Calculations on an O adatom on bare RuAl(110) with rev-vdW-DF2 yield a distance to the closest Al atom at the transition state for the easiest surface hop of 1.78 angstrom, a height above the topmost atom of the clean surface at the saddle point of the lowest-barrier hop of 1.24 angstrom, a Bader charge at the saddle point for the most favorable hop of -1.22 e and an absolute Hirshfeld spin moment of the adatom at the saddle point of the easiest hop of 0.00 μB.
With r2SCAN+rVV10, we obtain for a Pd adatom on Al(111) a d_min(adatom–Al) at the lowest-energy adsorption site of 2.38 angstrom, a had at the global-minimum site (zero at the clean surface's outermost atom) of 1.68 angstrom and a Hirshfeld spin moment (absolute value) of the adsorbed atom at its global-minimum adsorption site of 0.00 μB.